DFT results

- In2Se2S (R3m): r2SCAN+rVV10 volume per atom 26.5 Å^3/atom
- (102) La3CAs surface (Pnma, #62): r2SCAN γ_surf 0.73 J m-2
- (001) Cs2ScHfO3N surface (P2_1/m, #11): r2SCAN+rVV10 γ_surf 0.23 J m-2
- La2CoHfO6 (P2_1/c, #14): HSE06, on the structure from r2SCAN+U+rVV10, of the electrons alone, at long wavelengths index of refraction (n) 2.093, linear birefringence 0.033
- (112) kesterite-type Cu2ZnGeS4 surface: r2SCAN (remark: may be polar) γ_surf 0.61 J m-2
- ordered Ba6Ga1.5Al0.5TeO12 (Amm2, #38): HSE06 calculated band-gap energy 3.92 eV
- (010) BaLaBiZnO6 surface (Pc, #7): r2SCAN γ_surf 1.02 J m-2
- ordered W0.5Mo0.5Te2 (Pm, #6): HSE06 calculated band-gap energy 1.20 eV
- LuBi2InS6 (Pmn2_1, #31): r2SCAN+rVV10 volume per atom 24.3 Å^3/atom
- NaInZrTeSe6 (C2, #5): r2SCAN+rVV10 formation energy from the elements -0.84 eV/atom
- KHf4Nb8C8Se8 (P3m1, #156): r2SCAN incompressibility 55 GPa
- CsNbTe3 (P63/mmc): r2SCAN+rVV10, harmonic lowest zone-center optical phonon frequency from r2SCAN (imaginary modes shown as negative) -104 1/cm, frequency of the top phonon branch at Γ at the r2SCAN level, ignoring LO-TO splitting 224 1/cm, DFT (r2SCAN) frequency of the lowest-lying period-doubling lattice mode (imaginary taken as negative) -101 1/cm, most negative vibrational frequency with the r2SCAN meta-GGA (0 if all frequencies are real) -104 1/cm, ω_max (r2SCAN) 224 1/cm